strained cells' levels (r²SCAN, without spin-orbit coupling) run on KInSb4 (Fdd2), temperature: 300, bands: hse06, carriers: electrons, doping: 19 finished: conduction-band deformation potential = 2.6 eV
strained cells' levels (r²SCAN, without spin-orbit coupling) run on MgCdSb4 (F222, no. 22), temperature: 900, bands: hse06, carriers: electrons, doping: 19 finished: conduction-band deformation potential = 3.3 eV
strained cells' levels (r²SCAN, without spin-orbit coupling) run on Tl3AsS3 (R3m, no. 160), temperature: 600, bands: hse06, carriers: electrons, doping: 19 finished: conduction-band deformation potential = 2.0 eV
strained cells' levels (r²SCAN, without spin-orbit coupling) run on Mg3SbAs (P3m1, no. 156), temperature: 600, bands: hse06, carriers: electrons, doping: 19 finished: conduction-band deformation potential = 2.1 eV
strained cells' levels (r²SCAN, without spin-orbit coupling) run on CdSiSb2 (I-42d, no. 122), temperature: 600, bands: hse06, carriers: electrons, doping: 19 finished: conduction-band deformation potential = 7.4 eV
strained cells' levels (r²SCAN, without spin-orbit coupling) run on 2H-molybdenum ditelluride (P63/mmc, no. 194) finished: conduction-band deformation potential = 1.7 eV
strained cells' levels (r²SCAN, without spin-orbit coupling) run on CsNi2CoO6 (P-31m, no. 162), temperature: 600, bands: hse06, carriers: electrons, doping: 19 finished: conduction-band deformation potential = 2.4 eV
strained cells' levels (r²SCAN, without spin-orbit coupling) run on PtI2 (Pnnm), temperature: 900, bands: hse06, carriers: electrons, doping: 19 finished: conduction-band deformation potential = 0.5 eV
strained cells' levels (r²SCAN, without spin-orbit coupling) run on CsSnSb (P63mc), temperature: 600, bands: hse06, carriers: electrons, doping: 19 finished: conduction-band deformation potential = 2.5 eV
strained cells' levels (r²SCAN, without spin-orbit coupling) run on KNaGa2Sb8 (Pmn21), temperature: 600, bands: hse06, carriers: electrons, doping: 19 finished: conduction-band deformation potential = 3.4 eV
strained cells' levels (r²SCAN, without spin-orbit coupling) run on IrSbS3 (Pnma, no. 62), temperature: 600, bands: hse06, carriers: electrons, doping: 19 finished: conduction-band deformation potential = 3.2 eV
strained cells' levels (r²SCAN, without spin-orbit coupling) run on AgCuBeSnTe4 (I-4, no. 82), temperature: 600, bands: hse06, carriers: electrons, doping: 19 finished: conduction-band deformation potential = 3.7 eV
strained cells' levels (r²SCAN, without spin-orbit coupling) run on SrPb4Se5 (I4/m, no. 87), temperature: 600, bands: hse06, carriers: electrons, doping: 19 finished: conduction-band deformation potential = 1.2 eV
strained cells' levels (r²SCAN, without spin-orbit coupling) run on PbCuScTe3 (Cmcm, no. 63), temperature: 600, bands: hse06, carriers: electrons, doping: 19 finished: conduction-band deformation potential = 0.8 eV
strained cells' levels (r²SCAN, without spin-orbit coupling) run on Zn2In3GaO8 (R-3m, no. 166), temperature: 300, bands: hse06, carriers: electrons, doping: 19 finished: conduction-band deformation potential = 5.5 eV
strained cells' levels (r²SCAN, without spin-orbit coupling) run on BiRhSe (Pbca, no. 61), temperature: 600, bands: hse06, carriers: electrons, doping: 19 finished: conduction-band deformation potential = 3.3 eV
strained cells' levels (r²SCAN, without spin-orbit coupling) run on Mg5ZnSb4 (Pm, no. 6) finished: conduction-band deformation potential = 1.7 eV
strained cells' levels (r²SCAN, without spin-orbit coupling) run on alpha-zirconium nitride iodide, temperature: 300, bands: hse06, carriers: electrons, doping: 18 finished: conduction-band deformation potential = 3.2 eV
strained cells' levels (r²SCAN, without spin-orbit coupling) run on Cu3AuO2 (R-3m), temperature: 900, bands: hse06, carriers: electrons, doping: 19 finished: conduction-band deformation potential = 6.2 eV
strained cells' levels (r²SCAN, without spin-orbit coupling) run on 2H-BaNiO3 (P63/mmc), temperature: 600, bands: hse06, carriers: electrons, doping: 19 finished: conduction-band deformation potential = 1.4 eV
strained cells' levels (r²SCAN, without spin-orbit coupling) run on LaCo4Sn3Sb9 (P1, no. 1) finished: conduction-band deformation potential = 1.5 eV
strained cells' levels (r²SCAN, without spin-orbit coupling) run on zinc hydride (P42/mnm, no. 136), temperature: 300, bands: hse06, carriers: electrons, doping: 19 finished: conduction-band deformation potential = 4.6 eV
strained cells' levels (r²SCAN, without spin-orbit coupling) run on Ga2SbP (I-42d, no. 122), temperature: 600, bands: hse06, carriers: electrons, doping: 19 finished: conduction-band deformation potential = 4.2 eV
strained cells' levels (r²SCAN, without spin-orbit coupling) run on SrPt4As6 (R-3, no. 148), temperature: 600, bands: hse06, carriers: electrons, doping: 19 finished: conduction-band deformation potential = 3.3 eV
strained cells' levels (r²SCAN, without spin-orbit coupling) run on SbS2 (C2/m, no. 12) finished: conduction-band deformation potential = 3.2 eV
strained cells' levels (r²SCAN, without spin-orbit coupling) run on CdZnSb3As (P41, no. 76), temperature: 600, bands: hse06, carriers: electrons, doping: 19 finished: conduction-band deformation potential = 1.3 eV
strained cells' levels (r²SCAN, without spin-orbit coupling) run on CuScTe2 (P3m1), temperature: 900, bands: hse06, carriers: electrons, doping: 19 finished: conduction-band deformation potential = 1.1 eV
strained cells' levels (r²SCAN, without spin-orbit coupling) run on Tl2InAlTe4 (P4/nbm, no. 125), temperature: 600, bands: hse06, carriers: electrons, doping: 19 finished: conduction-band deformation potential = 2.2 eV
strained cells' levels (r²SCAN, without spin-orbit coupling) run on AuInSiTe4 (I-4, no. 82), temperature: 900, bands: hse06, carriers: electrons, doping: 19 finished: conduction-band deformation potential = 3.2 eV
strained cells' levels (r²SCAN, without spin-orbit coupling) run on Hg11ZnS12 (P1, no. 1), temperature: 600, bands: hse06, carriers: electrons, doping: 19 finished: conduction-band deformation potential = 1.6 eV
strained cells' levels (r²SCAN, without spin-orbit coupling) run on MgZn2As2 (P-3m1, no. 164), temperature: 600, bands: hse06, carriers: electrons, doping: 19 finished: conduction-band deformation potential = 2.7 eV
strained cells' levels (r²SCAN, without spin-orbit coupling) run on HgAsP (Pna21), temperature: 900, bands: hse06, carriers: electrons, doping: 19 finished: conduction-band deformation potential = 3.6 eV